Calculated properties

According to r²SCAN+rVV10, SnS2 (P-3m1) (1T polytype, uniaxial tension along [0001], all other stress components relaxed) has a length of the most stretched Sn–S bond at 9.4% tensile strain of 2.573 Å, a length of the most stretched Sn–S bond at 10% tensile strain of 2.573 Å, a length of the most stretched Sn–S bond at 11.2% tensile strain of 2.572 Å, a length of the most stretched Sn–S bond at 12.5% tensile strain of 2.572 Å, a length of the most stretched Sn–S bond at 15% tensile strain of 2.572 Å and a length of the most stretched Sn–S bond at 17.5% tensile strain of 2.572 Å.